Compound	Case	Method	Lowest zone-center optical phonon frequency (negative if imaginary) [cm⁻¹]
beta-CuCl	+1% (0001) biaxial strain, out-of-plane dimension fixed	GFN1-xTB (tight binding)	52.64